Compound & System & Method & Remark & Result \\
\hline
HI adsorbed on α-cristobalite SiO$_2$(101) with 4.9 × 10¹⁴ single silanols per cm² & adsorbed as the whole molecule, 0.61 per square nanometre & RPBE-D3//r2SCAN+rVV10 & the same calculation in r2SCAN+rVV10 missed its lab check & adsorption energy (negative if bound) -0.29 eV \\
BuNH2 adsorbed on hydroxylated α-Al2O3(0001), with 15.3 bridging OH per nm² & adsorbed as the whole molecule, 0.73 per square nanometre & r2SCAN+rVV10 & not checked against measurements & adsorption energy (negative if bound) -0.77 eV \\
MeNH2 adsorbed on Si(100)-(2×1), with one Cl on each dimer atom & coverage 0.85 per nm², intact & rev-vdW-DF2//r2SCAN+rVV10 & not checked against measurements & adsorption energy (negative if bound) -0.38 eV \\
H$_2$O/aminated m-HfO$_2$(001) (3.8 μ-NH$_2$ and 3.8 μ-OH per nm²) & adsorbed as the whole molecule, 0.95 per square nanometre & RPA@PBEsol//r2SCAN+rVV10 & not checked against measurements; the surface is metastable, as it has a lower form; at best metastable, as a reacted form is lower in r2SCAN+rVV10 & adsorption energy (negative if bound) -0.72 eV \\
Mo(NMe2)4 adsorbed on Ru(0001), with a quarter layer of O in hcp hollows (2×2) & coverage 0.99 per nm², intact & r2SCAN+rVV10 & not checked against measurements; partly dissociated, with a bond stretched by over 18% & adsorption energy (negative if bound) -3.40 eV \\
MoCp(CO)2(NO) adsorbed on Mo(110) & - & RPBE//rev-vdW-DF2 & the same calculation in rev-vdW-DF2 missed its lab check; some starts fell apart, so it may be short-lived & adsorption energy (negative if bound) -3.51 eV; formation energy (against Mo(s), CH4(g), H2O(g), NH3(g) and H2(g)) 8.99 eV \\